Computed values

A C atom (in C2H5N; bonded to 2 H and N, and to 2 Co of the surface) of the adsorbed product of the step NMe2* → MeN=CH2* + H* (earlier: NMe2 is adsorbed alone) on bare Co(0001) (coverage 1.19 per nm²) was studied in r2SCAN ΔSCF on r2SCAN+rVV10 geometries (remark: not checked against measurements; the product may have lower forms), where its core-level C 1s binding-energy shift (relative to C bonded to 3 H and N in gaseous HNMe2, after adding the adsorbate-free surface's work function) equals -1.63 eV, its initial-state part of the C 1s shift (relative to C bonded to 3 H and N in gaseous HNMe2, after adding the adsorbate-free surface's work function) equals 2.48 eV and its final-state (screening) part of the C 1s shift (relative to C bonded to 3 H and N in gaseous HNMe2, after adding the adsorbate-free surface's work function) equals -4.11 eV. A C atom (in C2H6GaO3; bonded to 3 H and O) of the adsorbed product of the step O-GaMe2* + O3 → O-GaMe(OOOMe)* (earlier: GaMe3 binds at O-H and loses Me as CH4) on α-cristobalite SiO2(101) with 4.9 single silanols per nm² (coverage 0.61 per nm²) was studied in HSE06 ΔSCF on r2SCAN+rVV10 geometries (remark: not checked against measurements; the product may have lower forms), where its core-level C 1s binding-energy shift (relative to C bonded to 3 H and Ga in gaseous GaMe3) equals 1.98 eV.